DFT results

the reaction Mo(PhEt)* + O* → Mo(cyclo[C(CHCH3)CHCHCHCHCH])* + OH* on Mo(321) (PhEt: ethylbenzene) was studied in RPBE//rev-vdW-DF2, where its activation barrier from the separately adsorbed reactants equals 1.76 eV.
the reaction step from Al(CH₃)₃* and RuCl₄* to Al(CH₃)₃Cl* and RuCl₃* on the Ru(0001) facet was studied in optB88-vdW//rev-vdW-DF2 (remark: the same calculation in rev-vdW-DF2 missed its lab check; only an estimate, as no saddle converged), where its activation barrier from the separately adsorbed reactants equals 0.21 eV.